First-principles data

ZrLuSb (space group I4/mmm, no. 139) / r2SCAN meta-GGA / mean atomic volume 24 Å3/atom
IrTh3 (space group Pm-3m, no. 221), (211)-oriented surface / GGA-PBE / surface formation energy 0.2 J/m2
Ga3Cu5S7 (space group Cm, no. 8), NSP calculation / r2SCAN meta-GGA / computed band-gap energy 0.0 eV
chalcopyrite FeCuS2, (100)-oriented surface / r²SCAN+rVV10 / surface formation energy 0.8 J/m2
Hf2CuSb3 (space group P-4m2), (001) surface / GGA-PBE / surface formation energy 0.7 J/m2
Si: silicon with 3 C, 1 O and 1 H added, in charge state −1, structure 0299fc / PBEsol / energy relative to the starting structure -1.61 eV
KPrTe2 (space group R-3m) / HSE06 hybrid DFT (remark: 4f levels left out) / computed band-gap energy 1.9 eV
CH3SH on a Si–Ge dimer of Ge(100) at +3% strain / Serenity (CCSD(T)-in-PBE projector embedding) / BE of the undissociated molecule 0.931 eV / barrier height for hydrogen transfer 0.114 eV / binding energy of the dissociated molecule 2.85 eV / energy gain upon dissociation 1.92 eV
CaOHI (space group Pnma, no. 62) / r²SCAN+rVV10 / E_form -2.0 eV atom⁻¹
niobium-doped WSe2 with a dopant concentration of 10^20.6 cm⁻³, grown at 1100 °C and anion share 0 / r²SCAN (remark: an upper limit) / log10 of the compensating charge density in cm⁻³ 12
HfCo2Ge (space group Fm-3m, no. 225) / r2SCAN meta-GGA / net spin moment 0.5 μ_B/atom
CdCa2Br6 (space group P-31m, no. 162) / vdW-DF3-opt2 / E_form -1.7 eV atom⁻¹
Zr3PbSi4O16 (space group P-4m2, no. 115) / r²SCAN+rVV10 / frequency of the lowest Γ-point optical mode 87 cm⁻¹ / highest optical phonon frequency for q → 0 including the nonanalytic term 1092 cm⁻¹
TaHfN2 (space group R-3m, no. 166), (10-14)-oriented surface / r2SCAN meta-GGA / ΔE_ads of undissociated CH4 at the r²SCAN level -0.14 eV
W2InRbO8 (space group P-3m1, no. 164) / HSE06 hybrid DFT / computed band-gap energy 6.3 eV
SrSnN2 (space group I-42d) / the study of doping limits (r²SCAN, against HSE06's band edges) / p-type doping limit above the VBM 0.50 eV / n-type Fermi-level limit below E_C -0.35 eV / higher of the two doping limits, each measured into the gap from its band edge 0.50 eV